crystal & symmetry & case & method & remark & energy change of the overall reaction per etched atom [eV] \\
\hline
periodic bulk crystal of SrF2 & Fm-3m & etch reaction SrF2(s) + 2 Hacnac(g) → Sr(acnac)2(g) + 2 HF(g) (acnac = 4-iminopent-2-en-2-olate) & ωB97M-V//r2SCAN+rVV10 & only r2SCAN+rVV10 has a lab check's verdict & 4.45 \\